{"compound": "FeCoPtNi", "space_group": "P2/m, no. 10", "system": "+2% (100) biaxial strain, out-of-plane dimension fixed", "method": "EAM (force field)", "energy relative to the unstrained cell [meV/atom]": 11.88, "mean in-plane stress, positive in tension [GPa]": 7.773}
{"compound": "Cs₅AuO₂Te", "space_group": "P4/mmm, no. 123", "method": "LAK", "mean electron mass [electron masses]": 1.02}
{"compound": "KZn₂F₅", "space_group": "Immm, no. 71", "method": "r²SCAN", "energy of formation [eV per atom]": -2.66}
{"compound": "Mn₆SiGeC₂", "space_group": "I4̄2m, no. 121", "system": "+3% (001) biaxial strain, out-of-plane dimension fixed", "method": "PBEsol", "remark": "doubtful", "net moment [μB per atom]": 0.18}